{"formula": "SrGaGe", "sg": "P6₃/mmc", "case": "(101̄3) surface", "xc": "r²SCAN+rVV10", "work function [eV]": 3.47}
{"formula": "CaGa₂Te₄", "sg": "Cccm", "case": "(1 3 1) surface", "xc": "r²SCAN+rVV10", "surface energy [J/m2]": 0.40}
{"formula": "CsK₂Sc(PO₄)₂", "sg": "P3̄m1", "xc": "DFT (r2SCAN)", "energy of formation [eV/atom]": -2.79}
{"formula": "Si₂₈C₃N", "sg": "I4̄3m", "case": "element: N", "xc": "r²SCAN, harmonic", "lowest optical phonon at Γ (negative if imaginary) by r2SCAN [cm⁻¹]": 142, "highest phonon at Γ without the LO shift by r2SCAN [cm⁻¹]": 604, "lowest phonon among the waves that double the cell (negative if imaginary) by r2SCAN [cm⁻¹]": 97, "most imaginary phonon (negative, or 0 if there is none) by r2SCAN [cm⁻¹]": 0, "top of the phonon spectrum by r2SCAN [cm⁻¹]": 608, "mean phonon frequency by r2SCAN [cm⁻¹]": 364}
{"formula": "AgSbS", "sg": "Pnma", "xc": "DFT (r2SCAN)", "density [g/cm³]": 5.34, "energy above competing phases [meV/atom]": 39, "cohesive energy [eV/atom]": 2.93}
{"formula": "wurtzite ZnTe", "xc": "G0W0@r²SCAN (with r²SCAN's spin-orbit coupling added)", "calculated least direct gap by G0W0 with spin-orbit coupling [eV]": 2.34, "calculated excess of the least direct gap over the band gap by G0W0 with spin-orbit coupling [eV]": 0.00}
{"formula": "Ni₁₃In₉", "sg": "C2/m", "xc": "DFT-PBEsol", "bulk modulus [GPa]": 145}
{"formula": "Ni2ZnSi2", "sg": "P-3m1", "case": "(11-20) surface", "xc": "DFT (r2SCAN)", "remark": "on (11−20), O next to Zn, H to Ni and Si", "barrier to splitting adsorbed H2O in r2SCAN [eV]": 0.83, "barrier to splitting gaseous H2O in r2SCAN [eV]": 0.34, "transition-state energy for splitting H2O in r2SCAN [eV]": 0.339}
{"formula": "Cd₄OS₃", "sg": "Pmn2₁", "xc": "a fit to the RPA's screening (on r²SCAN's bands)", "inverse range of the screening [Å⁻¹]": 1.24}
{"formula": "CaMg₂Bi₂", "sg": "P3̄m1", "xc": "DFT (r2SCAN)", "net moment [μB/atom]": 0.00}
{"formula": "TlAgV₂O₆", "sg": "C2/c", "case": "(1 1 0) surface", "xc": "DFT (r2SCAN)", "semilocal electron affinity [eV]": 4.68, "semilocal ionisation energy [eV]": 7.33}
{"formula": "Li₂ZnSnS₄", "sg": "Pc", "lab value": "Li2ZnSnS4 (phase not stated): density = 3.173 g/cm³ (calculated from X-ray cell)", "xc": "r²SCAN+rVV10", "density [g/cm³]": 3.21, "energy above competing phases [meV/atom]": -4, "cohesive energy [eV/atom]": 3.62}
{"formula": "YMnW₂O₈", "sg": "P1̄", "case": "(0 1 0) surface, on: anion, u: W 1.5", "xc": "r²SCAN+U with 1.5 eV on W", "adsorption energy of H on an anion [eV]": 0.41}
{"formula": "ThNi₂Si₂", "sg": "I4/mmm", "case": "neutral V_{Ni}", "xc": "DFT (r2SCAN)", "change of the net moment by a vacancy [μB]": 0.00}
{"formula": "RbLiSnO2", "sg": "C2/m", "case": "(001) surface", "xc": "HSE06, as a correction to r²SCAN+rVV10", "ionisation energy by HSE06 [eV]": 5.56, "electron affinity by HSE06 at the most stable face [eV]": 2.70}
{"formula": "InTaSe₂", "sg": "P6̄m2", "xc": "r²SCAN+rVV10", "shear modulus [GPa]": 25, "Young's modulus [GPa]": 64}